SiBr3I adsorbed on Si-terminated NbSi2(10-12) by rev-vdW-DF2 => nearest surface Nb distance from adsorbate I 2.98 Å, nearest surface Si distance from adsorbate I 3.12 Å, longest Br-Si bond length in the adsorbate 2.24 Å, internal Si-I bond length of the adsorbate 2.57 Å